First-principles data

[optB88-vdW//r2SCAN+rVV10] amorphous Al2O3 with 7.2 OH/nm², reaction Hhfac → hfac* + H* (by O-H scission; Hhfac = hexafluoroacetylacetone (enol)), 1.11 nm² cell (remark: not checked against measurements; one patch of a glass that a learned potential made; the path is probably at a poor site; the slab has a lower form): reaction energy to the adsorbed products, relative to the separated reactants = -1.02 eV